{"compound": "V8Au2AlSiB4", "space_group": "Imm2", "method": "vdW-DF3-opt1", "remark": "doubtful: it includes the strain energy of another functional's geometry", "alloy formation enthalpy from the P-6m2 parent compounds V4AuAlB2 and V4AuSiB2 [meV per atom]": -3.523}